Compound	Symmetry	System	expt.	Method	Theoretical bandgap energy [eV]
BaFe12O19	P63/mmc	on the r2SCAN+U structure	-	PBE0	3.44
tetragonal K3NaSn3Se8	P4/nbm, no. 125	-	K3NaSn3Se8 (tetragonal): band gap = 2.2 eV	HSE06, corrected for spin-orbit coupling	2.37